1. 3C-carborundum: non-SCC DFTB (tight binding) total energy with respect to the P3m1 structure -101.5 meV/atom